First-principles data

Compound & Space group & Case & Method & Mean bond length at the Nb site for 10-fold coordination [Å] & Mean bond length at the Ta site for 10-fold coordination [Å] \\
\hline
monoclinic TaNbW2Ge2Si6 & Pm & 1/1 superlattice & r²SCAN & 2.694 & 2.697 \\